- Rb3VSe4 (I-43m): PET-OMat-S (machine-learned potential) formation energy -1.03 eV/atom
- tetragonal Ba2FInO3 (P4/nmm): HSE06 hybrid DFT formation energy -2.61 eV/atom